DFT results

Within HSE, VW (Fd-3m, no. 227) is found to have a volume of 14.4 Å³/atom.